First-principles data

transition-state theory with Eckart tunneling on r²SCAN-D4//ωB97X-D3(BJ) run on gas-phase addition of HBr to WO2Cl2 to form WO(OH)BrCl2 (remark: not checked against measurements; part of the path wasn't followed, so the barrier may be higher; may be far slower at low pressure) finished: log10 of the rate constant in cm³ molecule⁻¹ s⁻¹ (100 °C, high-pressure limit) = -16.5, log10 of the rate constant in cm³ molecule⁻¹ s⁻¹ (200 °C, high-pressure limit) = -15.9, log10 of the rate constant in cm³ molecule⁻¹ s⁻¹ (300 °C, high-pressure limit) = -15.5, log10 of the rate constant in cm³ molecule⁻¹ s⁻¹ (400 °C, high-pressure limit) = -15.1
r²SCAN molecular dynamics run on Mo(110) surface with θ_O = 0.5 ML in threefold hollow sites and (2×1) order, one impact of a neutral 35 eV Ar atom, incident along the normal, aimed at a point 0.1 Å from the middle of the widest gap between the top atoms, on a line that passes 1.57 Å from Mo 0.1 Å below the top and 1.60 Å from Mo 0.1 Å below the top, slab at 0 K, depths below the host's highest atom, negative above it (remark: one trajectory, not a mean) finished: kinetic energy of the slab (at 200.4 fs) = 17.07 eV, kinetic energy of the slab (at 368.4 fs) = 6.84 eV
r²SCAN+rVV10 run on OH-terminated amorphous HfO2 (6.7 OH nm⁻²), band of the Hf-O stretch of OH bonded to two Hf (one mode per cell) at the reacting site after the step O-H* + MoO2Cl2 → O-MoO2Cl* + HCl, 1.2 nm² cell (remark: such values missed their lab check in r2SCAN+rVV10; one small patch, and a learned potential made the glass; the product may have lower forms; less sure, as it couples to atoms that were held) finished: harmonic wavenumber = 516 cm-1
HSE06 on r²SCAN geometries run on amorphous-phase Ga2O3, Ga atom (bonded to 5 O; 3.62 Å from the defect) at an O vacancy holding two H (charge 0; as two H on metals; the missing O was bonded to 3 Ga; nearest metals Ga at 1.7 Å, Ga at 2.1 Å, Ga at 2.9 Å, Ga at 3.2 Å and Ga at 3.5 Å) (remark: such values missed their lab check; a learned potential made the glass) finished: quadrupole coupling C_Q of ⁷¹Ga = -9.3 MHz
r²SCAN run on amorphous 1:1:4 indium-gallium-zinc oxide, Zn atom (bonded to 4 O; 3.73 Å from the defect) at an O vacancy holding one H (charge -1; as H on metal; the missing O was bonded to 1 In, 1 Ga and 2 Zn; nearest metals Ga at 1.9 Å, Zn at 2.1 Å, In at 2.4 Å, Zn at 2.6 Å and In at 3.3 Å) (remark: not checked against measurements; a learned potential made the glass; it may ionize in a larger cell; metals trap two of the electrons, and in HSE06 such forms are almost never as stable as charge +1; without the cell's charged background, about 0.2 eV higher per unit of positive charge; with the core hole its sign may differ) finished: initial-state Zn 1s binding-energy shift (relative to its element's mean in the defect-free film) = 0.01 eV, initial-state Zn 1s binding-energy shift (relative to the same atom without the defect) = -0.01 eV
r²SCAN run on 4H-SiC (P63mc) doped with selenium to 3.0×10²¹ cm⁻³ (6.25% of the silicon sites), periodic array of neutral dopants, site beside 4 C (quasi-cubic), at the undoped r2SCAN lattice, site symmetry m, no spin-orbit coupling (remark: not checked against measurements; another form is close in energy, and other methods may prefer it) finished: calculated mean energy of the impurity band in the gap (above the valence band edge) = 1.60 eV, calculated bottom of the impurity band in the gap (above the valence band edge) = 0.42 eV, calculated top of the impurity band in the gap (above the valence band edge) = 2.21 eV, filling of the impurity band in the gap = 100 %, share on Se of the impurity band in the gap = 28 %, share on Se's neighbors of the impurity band in the gap = 44 %
r²SCAN+rVV10 run on dicobalt hexacarbonyl tert-butylacetylene adsorbed on bare In0.5Ga0.5As(110), coverage 0.51 per nm², intact (remark: the alloy is an ordered stand-in) finished: net Bader charge on the adsorbate = -0.08 e, vacuum level shift on adsorption = -0.65 eV
r²SCAN run on amorphous Ga-Zn oxide (Ga:Zn = 1:5), O atom (bonded to 1 Ga and 2 Zn; 2.80 Å from the defect) at an O vacancy holding two H (charge 0; as two H on metals; the missing O was bonded to 1 Ga and 3 Zn; nearest metals Ga at 1.8 Å, Zn at 2.0 Å, Zn at 2.7 Å, Zn at 2.8 Å and Zn at 3.1 Å) (remark: not checked against measurements; a learned potential made the glass; with the core hole its sign may differ) finished: initial-state O 1s binding-energy shift (relative to its element's mean in the defect-free film) = -0.10 eV, initial-state O 1s binding-energy shift (relative to the same atom without the defect) = 0.10 eV
binary-encounter-Bethe (BEB) theory on G0W0 levels//ωB97X-D3(BJ) run on gaseous InH2(NiPr2), name: (diisopropylamido)dihydridoindium (remark: not checked against measurements) finished: electron energy at the peak of the ionization cross section = 73 eV
GGA-PBEsol run on Ti diffusion along the coincidence interface of Mo(110) with Ti-terminated TiN(111), matched at 14:13 surface cells, rotated by 0.8°, TiN strained by 0.2% and -2.7% (remark: the same calculation in r2SCAN missed its lab check; an idealized interface) finished: energy of the substitutional Ti above the most stable state of Ti there = 0.00 eV, energy of the pair of substitutional Ti and a vacancy on Mo sites above the most stable state of Ti there = 2.87 eV
DD-r²SCAN + one-dimensional multiphonon theory with HSE06 coupling run on AlN, v(N)–Ca(Al) complex, net spin 1 μB at charge -1 and 0 μB at charge -2 (remark: a lower electronic state was found; depends on where the coupling is taken; such values missed their lab check badly, and real capture can be far faster) finished: direct multiphonon capture cross-section at 300 K (electron capture at charge -1) = 8.7e-19 cm²
r²SCAN run on amorphous In-Ga-Zn oxide (In:Ga:Zn = 2:1:3), O atom (bonded to 1 Ga and 3 Zn; 2.52 Å from the defect) at interstitial H (charge -1; as H on metal; nearest metals Zn at 1.7 Å, In at 1.8 Å, Zn at 2.7 Å, Zn at 2.8 Å and Zn at 3.0 Å) (remark: not checked against measurements; a learned potential made the glass; usually not the lowest form at this charge; includes a lasting rearrangement of the glass; without the cell's charged background, about 0.2 eV higher per unit of positive charge; with the core hole its sign may differ) finished: initial-state O 1s binding-energy shift (relative to its element's mean in the defect-free film) = -0.24 eV, initial-state O 1s binding-energy shift (relative to the same atom without the defect) = -0.12 eV